[r²SCAN+rVV10] M-phase (P21/c) ZrO2 (001) film with 6 layers of metal ions and vacuum on both sides, 2×1 cell, bare, 2 Ga_Zr + 1 V_O per 54 Å² cell, dopants in the second cation layer (remark: not checked against measurements; the doped film is only metastable): mean effective coordination number of Ga = 4.75, mean bond length of Ga = 1.917 Å, mean Bader charge of Ga = 1.95 e, shortest distance from Ga to Ga = 3.28 Å, shortest distance from Ga to O vacancy = 2.55 Å, mean change in the bond vectors far from the dopants = 0.05 Å